First-principles data

PET-OMAD-S (machine-learned potential) run on PtSeS (space group P2/m, no. 10) (remark: doubtful: it includes the strain energy of another functional's geometry) finished: energy of mixing from PtS2 and PtSe2 in the R-3m structure = 4.506 meV/atom